## Hf2 O8 Ti1 Zr1 (I-42m)
GGA-PBEsol results
lowest optical phonon frequency at Γ (imaginary shown as negative): 65.85 cm^-1
direction-averaged optical dielectric constant: 5.586
directionally averaged long-wavelength refractive index: 2.364
linear birefringence (e-ray index minus o-ray index): -0.132

## Ca1 Cu4 Sb2 (P42/mnm)
PET-MAD-S 1.6 (machine-learned potential) results
lowest optical phonon frequency at Γ (imaginary shown as negative): 36.20 cm^-1

## In1 Ir7 (Fm-3m)
MACE-MPA-0 (machine-learned potential) results
lowest optical phonon frequency at Γ (imaginary shown as negative): 62.97 cm^-1

## Al1 Ga1 P1 Sb1 (P3m1), +2.25% [0001]/[11-20] shear strain
r²SCAN results
lowest optical phonon frequency at Γ (imaginary shown as negative): 57.13 cm^-1

## As1 C2 Mn4 Sn1 (P-6m2)
LDA results
remark: not the ground state
lowest optical phonon frequency at Γ (imaginary shown as negative): 85.81 cm^-1

## Fe2 Mn1 (Cmcm)
LDA results
lowest optical phonon frequency at Γ (imaginary shown as negative): 149.6 cm^-1

## Ag1 Cd2 In1 Se4 (I-42m)
GGA-PBEsol results
lowest optical phonon frequency at Γ (imaginary shown as negative): 33.51 cm^-1

## Al5 Sr4 Zn1 (Amm2)
GGA-PBEsol results
remark: doubtful: it relaxed to a cell whose proportions differ from the given one's by over 8%
lowest optical phonon frequency at Γ (imaginary shown as negative): 55.01 cm^-1

## Ge2 Hf1 O8 Si1 (Cmmm)
MACE-MPA-0 (machine-learned potential) results
lowest optical phonon frequency at Γ (imaginary shown as negative): 105.0 cm^-1

## Ti3Nb3Pb2 (R32)
PET-OMat-S (machine-learned potential) results
lowest optical phonon frequency at Γ (imaginary shown as negative): 61.01 cm^-1

## LiAgAl2Se4 (I-4)
HISS results
lowest optical phonon frequency at Γ (imaginary shown as negative): 54.04 cm^-1

## Mg1 N4 Sn3 (Pm-3m)
vdW-DF-cx results
lowest optical phonon frequency at Γ (imaginary shown as negative): 103.0 cm^-1